Computed values

[DFT-LDA] Cu2PbCaAs2F2 in Imma (remark: doubtful: it includes the strain energy of another functional's geometry): energy of mixing from CaCuAsF and PbCuAsF in the P4/nmm structure = 1.207 meV/atom
[DFT (PBEsol)] Cu4PbCa3As4F4 in I4mm (remark: doubtful: the cell and its end members may not have kept one structure): energy of mixing from CaCuAsF and PbCuAsF in the P4/nmm structure = -8.514 meV/atom
[MS-PBEl] Cu4Pb3CaAs4F4 in I4mm (remark: doubtful: it includes the strain energy of another functional's geometry): energy of mixing from CaCuAsF and PbCuAsF in the P4/nmm structure = -6.405 meV/atom